Task: estimate the r2SCAN meta-GGA result for ZrTa5Ru6 [P2/m].
Answer: reflectance (450 nm) 55 %, reflectance (550 nm) 52 %, reflectance (633 nm) 54 % and reflectance (650 nm) 54 %